Simulation summary

According to r2SCAN meta-GGA, Mn at the Σ9 (221)[1-10] symmetric tilt grain boundary in fcc Rh (substituting for Rh, 2.31 solute atoms per nm²) has a d$_{min}$(Mn-Rh) of 2.66 Å, a Mn solute Bader net charge of 0.93 e, a normal expansion relative to the clean grain boundary of 0.00 Å and a Mn solute magnetic moment of 3.72 μ_B.